Calculated properties

VBiO4 (space group Cmmm)
functional: DFT (r2SCAN)
formation enthalpy: -1.80 eV/atom

YSc4AlN6 (space group C2)
functional: DFT-PBE
lowest zone-centre optic mode frequency (negative when imaginary): 101.6 1/cm

TaP (space group P-6m2)
functional: PET-OMat-S (machine-learned potential)
G_Hill: 126.2 GPa
E_VRH: 312.1 GPa
C11: 290.4 GPa
C12: 123.4 GPa
C13: 136.3 GPa
C33: 439.2 GPa

HfSeO, two-dimensional (2D) nanosheet, biaxial in-plane strain ε = +0.5%
functional: CHGNet 0.3.0+D3(BJ) (machine-learned potential)
strain energy per atom: 0.521 meV/atom
average in-plane stress σ2D (+ tensile, − compressive): 0.566 N/m